Simulation summary

Formula, Space group, System, Theory, Result
monoclinic ZrO2, P21/c, "C on O's site next to Si on Zr's site, charge +4, at a 3-fold site of O, C1 symmetry, local vibrational mode: the highest of 3, mainly a stretch of O-C", r2SCAN, fraction of the mode's kinetic energy localized on the defect's C atom 0.63; fractional contribution to the kinetic energy of the mode from one oxygen atom located 1.26 Å from the defect carbon 0.36
reactant complex of the gas-phase reaction Si(OCH3)3(CH2CH2CH3) + cyclo[NHSiH2NHSiH2] → Si(OCH3)2(CH2CH2CH3)(cyclo[NSiH2NHSiH2]) + CH3OH, -, singlet; second reactant: a molecular model of a silazane ring of two Si; surface modeled: silicon nitride, ωB97X-D3(BJ), sum of Hirshfeld atomic charges Σq over the fragment from reactant 1 0.10 e